Calculated properties

With DFT-PBEsol, we obtain for hexagonal Ti4GaGeN2 (space group P-6m2) a density of states within about 0.4 eV of the Fermi level of 0.479 states/eV per atom.